DFT results

- low-density a-InGaZnO₄ (ρ = 5.53 g/cm³), Ga atom (bonded to 4 O; 2.96 Å from the defect) at an O vacancy holding one H (charge +1; as H on metal; the missing O was bonded to 2 In and 1 Ga; nearest metals Ga at 2.0 Å, In at 2.1 Å, In at 2.7 Å, Ga at 3.0 Å and Zn at 3.3 Å): DFT (r2SCAN) (remark: such values missed their lab check; a learned potential made the glass) quadrupole coupling C_Q of ⁷¹Ga -14.0 MHz, field-gradient asymmetry η 0.80